Sc₂SbTe (space group P4/mmm) was studied in HSE06 hybrid DFT, where its electronic density of states near the Fermi level (within about 0.2 eV) equals 0.372 states/eV per atom, its average v_F equals 6.796 10⁵ m/s, its polycrystalline shear modulus in the Voigt-Reuss-Hill approximation equals 42.85 GPa, its E_VRH equals 107.3 GPa, its elastic constant C11 equals 124.4 GPa and its elastic constant C12 equals 67.85 GPa.

TiTaCr4 (space group F-43m) (-2% biaxial strain in the (110) plane) was studied in r2SCAN meta-GGA, where its electronic density of states near the Fermi level (within about 0.2 eV) equals 0.565 states/eV per atom, its E(ε) − E(0) equals 12.75 meV/atom and its mean in-plane stress (negative in compression) equals -7.724 GPa.

GaSbOS₂ (space group P4/nmm) was studied in rVV10, where its electronic density of states near the Fermi level (within about 0.2 eV) equals 0.204 states/eV per atom.

Within HSE06 hybrid DFT, C₂GeSi (space group P3m1) is found to have an electronic density of states near the Fermi level (within about 0.2 eV) of 0.169 states/eV per atom.

Within OFR2, Cu₂InSb₂ (space group P3̄m1) (on the lattice of Zn2InSb2) is found to have an electronic density of states near the Fermi level (within about 0.2 eV) of 0.471 states/eV per atom.

Within HSE06 hybrid DFT, ZrS (space group P4/nmm) (+1.6% biaxial strain in the (110) plane) is found to have an electronic density of states near the Fermi level (within about 0.2 eV) of 0.553 states/eV per atom.

CuSiAsSe (space group R3m) (on the lattice of CuSiAsS) was studied in PBEsol+D3, where its electronic density of states near the Fermi level (within about 0.2 eV) equals 0.126 states/eV per atom.

AgHfZn₄ (space group P6/mmm) was studied in r2SCAN meta-GGA, where its electronic density of states near the Fermi level (within about 0.2 eV) equals 0.375 states/eV per atom, its directionally averaged bare plasma frequency equals 5.756 eV, its ω_p (basal plane) equals 5.124 eV, its bare c-axis plasma frequency ω_p,c equals 6.846 eV, its orientation-averaged ρλ product equals 11.62 10⁻¹⁶ Ω m² and its basal-plane ρλ equals 13.91 10⁻¹⁶ Ω m².

In the lab, unstrained CoSi2 (Fm-3m) shows a plasma energy of 5.8 eV (optical). Within r2SCAN meta-GGA, fluorite-type CoSi₂ (space group Fm3̄m) (-1% biaxial strain in the (111) plane) is found to have an electronic density of states near the Fermi level (within about 0.2 eV) of 0.322 states/eV per atom, an average v_F of 7.818 10⁵ m/s, a directionally averaged bare plasma frequency of 6.615 eV, an ω_p (basal plane) of 6.646 eV, a bare c-axis plasma frequency ω_p,c of 6.553 eV and an orientation-averaged ρλ product of 9.262 10⁻¹⁶ Ω m².

A15 Nb₃Au (+1% biaxial strain in the (110) plane) was studied in DFT-LDA, where its electronic density of states near the Fermi level (within about 0.2 eV) equals 1.373 states/eV per atom, its E(ε) − E(0) equals 2.955 meV/atom and its mean in-plane stress (negative in compression) equals 2.840 GPa.

Within r²SCAN+SOC, TiAl3-type TaNi₃ (-3.6% biaxial strain in the (001) plane) is found to have an electronic density of states near the Fermi level (within about 0.2 eV) of 0.373 states/eV per atom, an average v_F of 4.511 10⁵ m/s, an E(ε) − E(0) of 40.60 meV/atom and a mean in-plane stress (negative in compression) of -15.85 GPa.

Ti₂CuAl₅ (space group P4/mmm) was studied in DFT-LDA, where its electronic density of states near the Fermi level (within about 0.2 eV) equals 0.951 states/eV per atom.

Within HSE06 hybrid DFT, Ti₃NiRh₂ (space group P4/mmm) (on the lattice of Ti3IrRh2) is found to have an electronic density of states near the Fermi level (within about 0.2 eV) of 0.800 states/eV per atom.

Within HSE06 hybrid DFT, BaAlAu₂Ga (space group I4̄m2) is found to have an electronic density of states near the Fermi level (within about 0.2 eV) of 0.453 states/eV per atom.

MgHfGa6 (space group P4/mmm) was studied in DFT-LDA, where its electronic density of states near the Fermi level (within about 0.2 eV) equals 0.355 states/eV per atom.

Pt3Se4Te2 (space group P3m1) (+0.8% uniaxial strain along [11-20]) was studied in DFT-LDA, where its electronic density of states near the Fermi level (within about 0.2 eV) equals 0.340 states/eV per atom.

Within DFT-LDA, Mn (space group R3̄m) (+1% biaxial strain in the (0001) plane) is found to have an electronic density of states near the Fermi level (within about 0.2 eV) of 1.401 states/eV per atom, an average v_F of 2.988 10⁵ m/s, an E(ε) − E(0) of 3.935 meV/atom and a mean in-plane stress (negative in compression) of 6.178 GPa.

NiCuAl₂ (space group P6̄m2) was studied in vdW-DF2, where its electronic density of states near the Fermi level (within about 0.2 eV) equals 0.362 states/eV per atom and its average v_F equals 6.198 10⁵ m/s.

MgPtPdSn (space group F-43m) (on the lattice of MgPtPdAl) was studied in DFT (PBEsol), where its electronic density of states near the Fermi level (within about 0.2 eV) equals 0.320 states/eV per atom, its average v_F equals 10.14 10⁵ m/s, its directionally averaged bare plasma frequency equals 7.851 eV and its orientation-averaged ρλ product equals 8.371 10⁻¹⁶ Ω m².

Within HSE06 hybrid DFT, Fe₅Ga (space group C2/m) is found to have an electronic density of states near the Fermi level (within about 0.2 eV) of 0.349 states/eV per atom, an electron spin polarization in an energy window around E_F of -35.69 % and a highest spin magnetic moment among all atomic sites of 3.073 μ_B.

ScPdSi (space group P6̄2m) was studied in DFT (PBEsol), where its electronic density of states near the Fermi level (within about 0.2 eV) equals 0.554 states/eV per atom, its polycrystalline shear modulus in the Voigt-Reuss-Hill approximation equals 72.55 GPa, its E_VRH equals 186.6 GPa, its elastic constant C11 equals 237.4 GPa, its elastic constant C12 equals 78.86 GPa and its elastic constant C13 equals 118.0 GPa.

Fe₂Si (space group P3̄m1) (+0.5% biaxial strain in the (0001) plane) was studied in PBEsol+SOC, where its electronic density of states near the Fermi level (within about 0.2 eV) equals 0.589 states/eV per atom, its highest spin magnetic moment among all atomic sites equals 2.523 μ_B and its largest orbital moment magnitude on any atom equals 0.044 μ_B.

SrCaPt₂Ga (space group Imm2) (-1% biaxial strain in the (010) plane) was studied in r²SCAN+SOC, where its electronic density of states near the Fermi level (within about 0.2 eV) equals 0.352 states/eV per atom.

Zr₃NbC₂N₂ (space group P6̄m2) was studied in DFT-LDA, where its electronic density of states near the Fermi level (within about 0.2 eV) equals 0.362 states/eV per atom.